Within r2SCAN+U, a neutral O vacancy in Y2FeCrO6 (P21/c) is found to have a change in total supercell magnetisation on introducing a vacancy of 0.00 μ_B.

V_Rh (q = 0) in Ba-Rh-Pb compound BaRh3Pb2 (No. 191) was studied in r2SCAN, where its change in total supercell magnetisation on introducing a vacancy equals 0.00 μ_B.

Within r2SCAN, a neutral O vacancy in BiCu2O4 (I41/a) is found to have a change in total supercell magnetisation on introducing a vacancy of 0.00 μ_B.

A neutral Al vacancy in ZnAl2Se4 (I-4) was studied in r2SCAN, where its change in total supercell magnetisation on introducing a vacancy equals 1 μ_B.